First-principles data

| Crystal | Symmetry | Case | Theory | Remark | Result |
|---|---|---|---|---|---|
| Si2GeSb3Te9 | Cm | - | DFT (LDA) | - | density of states within about 0.4 eV of the Fermi level 0.439 states/eV per atom |
| NaLiTe (sodium lithium telluride) | P-62m, #189 | - | DFT-PBEsol | - | bulk modulus 26 GPa |
| Sr2AgGa3Ge4 (strontium silver gallium germanide) | P-4m2, #115 | - | BEEF-vdW | - | density of states within about 0.4 eV of the Fermi level 0.331 states/eV per atom |
| NbPtGe (niobium platinum germanide) | P-6m2, #187 | (11-20)-oriented surface, 8.6 Å thick film | DFT-HSE06 | doubtful: it includes the strain energy of another functional's geometry | surface energy 1.7 J/m² |
| Sn5Ge7Si4 | P3m1, #156 | lead-for-tin substitution (next to 3 Si and 1 Sn), 1/15 substitution | DFT (LDA) | doubtful: it includes the strain energy of another functional's geometry | substitution energy 0.7 eV |
| SrScSb (strontium scandium antimonide) | P4/nmm, #129 | (100)-oriented surface, 6.8 Å thick film | DFT-r2SCAN | - | mean distance to the nearest neighbour 3.109 Å; distance between the film's outermost nuclei 4.887 Å; shortest distance between two atoms 2.892 Å |
| Rb3K2CuP2 (rubidium potassium copper phosphide) | R-3m, #166 | - | DFT-r2SCAN | - | mean electron mass 0.26 electron masses |
| Li2MnBr2Cl2 | Pmm2, #25 | - | DFT-HSE06 | - | largest spin moment on one atom 4.616 μB |
| Ta3Nb4C2N5 | P3m1 | - | DFT-r2SCAN | - | lattice constant a 2.975 Å; lattice constant c 20.09 Å |
| MgRh2BiO6 (magnesium rhodium bismuth oxide) | R3, #146 | neutral rhodium vacancy (site 1 of 2), supercell of 40 atoms | PBEsol+DMFT | - | largest lasting moment of a d shell in the paramagnet 0.053 μB; largest instantaneous moment of a d shell 1.208 μB |
| ZrPbO4 | I41md | - | DFT-HSE06 | - | calculated band gap 2.4 eV |
| LaPdAlGaGe | C2, #5 | - | vdW-DF-C09 | - | calculated band gap 0.0 eV |
| TaNb7P8 (tantalum niobium phosphide) | Cmm2, #35 | - | DFT-r2SCAN | - | density of states within about 0.4 eV of the Fermi level 0.225 states/eV per atom |
| (111) cubic titanium trialuminide surface | - | 9.1 Å thick film | PET-OMAD-S (machine-learned potential) | - | surface energy 1.2 J/m² |
| FeCo6P4 (iron cobalt phosphide) | P-6m2, #187 | nickel-for-cobalt substitution (4-fold site), 1/18 substitution | DFT-r2SCAN | not the ground state; doubtful: the cells may be in different spin or electronic states, so their differences needn't come from the stated change | density of states within about 0.4 eV of the Fermi level 0.579 states/eV per atom; spin polarisation near the Fermi level -35.48 %; net spin moment of the cell 10.69 μB; largest spin moment on one atom 3.074 μB |
| Cd2Zn2Se3Te | Pm, #6 | neutral cadmium-on-tellurium antisite (next to 1 Cd and 3 Zn), 32-atom cell, chemical potentials of the pure elements | vdW-DF-C09 | doubtful: it includes the strain energy of another functional's geometry | defect formation energy 3.1 eV |
| α-tin | Fd-3m, #227 | magnesium at a substitutional site, 1/32 substitution | optB88-vdW | - | substitution energy 0.5 eV |
| Ge3Si5C6 | Cm, #8 | - | DFT-r2SCAN | - | lattice constant a 10.81 Å; lattice constant b 3.198 Å; lattice constant c 10.06 Å |
| Si3Te4 | C2/m | - | SevenNet-l3i5 (machine-learned potential) | - | shear modulus (Hill average) 15.71 GPa; Young's modulus (Hill average) 38.52 GPa; highest zone-centre vibration of the computed cell 274.2 cm⁻¹; Poisson's ratio (Hill average) 0.226; longitudinal speed of sound in a polycrystal 2.918 km/s; transverse speed of sound in a polycrystal 1.737 km/s |
| TaW3S4Se4 | Cm | Sb substituting for Se (site 1 of 4), 25% Sb | rev-vdW-DF2 | - | density of states within about 0.4 eV of the Fermi level 0.251 states/eV per atom |
| La2Au4CuGa3 intermetallic | P-4m2, #115 | - | DFT-PBEsol | - | bulk modulus 107 GPa |
| NbPd2Al3 intermetallic | P4/mmm, #123 | (101)-oriented surface, 14.1 Å thick film | DFT-PBEsol | - | work function 4.5 eV |
| (001) Ti3B3N surface | Cmcm, #63 | 6.0 Å thick film | DFT-r2SCAN | - | surface energy 3.4 J/m² |
| FrK2As (francium potassium arsenide) | Fm-3m, #225 | - | PET-MAD-S 1.6 (machine-learned potential) | - | energy of formation -0.3 eV per atom |